Simulation summary

AlMe2(OiPr) adsorbed on bare amorphous InGaZnO4, coverage 0.86 per nm², intact
functional: r2SCAN+rVV10
remark: one small patch, and a learned potential made the glass
E_def(surface): 0.64 eV
adsorbate deformation energy: 1.00 eV
interaction term of the adsorption energy, with adsorbate and surface in their deformed geometries: -5.03 eV
nonlocal dispersion component of E_ads: -0.48 eV